Simulation summary

1. InGaZnO₄ in a low-density amorphous state at 5.53 g/cm³, O atom (bonded to 1 In, 2 Ga and 1 Zn at 1.89 to 2.27 Å), pristine structure from quench run 5: HSE06 on r²SCAN geometries (remark: such values missed their lab check; a learned potential made the glass) C_Q (e²qQ/h) of ¹⁷O 3.17 MHz